We ran r²SCAN on cleavage through a sheet of Al on Si sites in the (111) plane of Si (space group Fd-3m) (1.95 Al per nm² or 1 per 4 primitive cells of the plane, neutral cell, cut between atomic planes 2.36 Å apart, with Al on the relaxed surface after cleaving) (remark: may depend on the slab's thickness; may be a surface state) and found that its ionization potential (IP) of the highest occupied state for the Al-decorated surface is 4.68 eV.
When a (10-10)-oriented AlN surface (space group P63mc, no. 186) (WZ phase, relaxed (1×1) slab of thickness 18.8 Å, interlayer distance at the cut 1.79 Å, both surfaces Al–N terminated) is calculated with r²SCAN (remark: may be a surface state), the ionization energy from the highest occupied level is 6.00 eV.